Simulation summary

gas-phase dissociative ionization e⁻ + Ge(O)Me2 → Ge(O)Me + CH3⁺ + 2 e⁻ by CCSD(T)//ωB97X-D3(BJ) (remark: not checked against measurements) => thermochemical threshold at 0 K 12.72 eV
gas-phase dissociative ionization e⁻ + Ta(OMe) → Ta + OCH3⁺ (rearranged) + 2 e⁻ by CCSD(T)//ωB97X-D3(BJ) (remark: not checked against measurements; includes a large, rough spin-orbit shift; spin-contaminated; an atom's spin-orbit lowering may be too small) => thermochemical threshold at 0 K 11.58 eV
gas-phase dissociative ionization e⁻ + PCl2(OiPr) → PCl(OiPr) + Cl⁺ + 2 e⁻ by r2SCAN-D4//ωB97X-D3(BJ) (remark: not checked against measurements) => thermochemical threshold at 0 K 16.57 eV
gas-phase dissociative ionization e⁻ + HfCp2(OMe)2 → HfCp(OMe)2 + Cp⁺ + 2 e⁻ by B2GP-PLYP-D3(BJ)//ωB97X-D3(BJ) (remark: not checked against measurements) => thermochemical threshold at 0 K 12.00 eV
gas-phase ion-pair formation e⁻ + NsBu2 → CH3CH2CH(CH3)N⁺ (rearranged) + CH3CHCH2CH3⁻ + e⁻, parent molecule: di-sec-butylaminyl radical by ωB97M-V//ωB97X-D3(BJ) (remark: not checked against measurements) => thermochemical threshold at 0 K 9.53 eV
the gas-phase dissociative electron attachment e⁻ + ZrCpF2 → ZrCpF⁻ + F by ωB97M-V//ωB97X-D3(BJ) (remark: not checked against measurements; a ground state's spin is unsure) => thermochemical threshold at 0 K 6.27 eV
the gas-phase ion-pair formation e⁻ + SnCl(NH2) → Sn(NH2)⁺ + Cl⁻ + e⁻ by r2SCAN-D4//ωB97X-D3(BJ) (remark: not checked against measurements) => thermochemical threshold at 0 K 7.27 eV
IrH<sub>2</sub>Cl⁺ formation from gas-phase IrH<sub>2</sub>Cl<sub>2</sub> (e⁻ + IrH<sub>2</sub>Cl<sub>2</sub> → IrH<sub>2</sub>Cl⁺ + Cl + 2e⁻) by ωB97M-V//ωB97X-D3(BJ) (remark: not checked against measurements) => thermochemical threshold at 0 K 12.49 eV